[GGA-PBEsol] (101)-oriented alpha-cristobalite SiO2 with 4.9 Q3 Si-OH surface sites per nm², band of the Mo-O stretch of O bonded to Mo (one mode per cell) at the reacting site after the step O-H* + MoOCl4 → O-MoOCl3* + HCl, cell covering 1.6 square nanometres (remark: not checked against measurements; the product may have lower forms; rough, from few k-points): IR intensity per cell summed over both in-plane directions = 79 km/mol
[r²SCAN+rVV10] otherwise H-terminated Si(001)-2×1, band of the Si-Cl stretch of Cl bonded to Si (one mode per cell) at the reacting site after the step SiH2Cl2(g) → SiH2Cl* + Cl* (at neighbouring atoms of two dimers in one row (bare Ge and bare Ge)), cell covering 2.4 square nanometres (remark: not checked against measurements; this method's intensities are noisy on Si and Ge, and weak ones by twofold or more; the product may have lower forms): IR intensity per cell with the field normal to the surface = 19 km/mol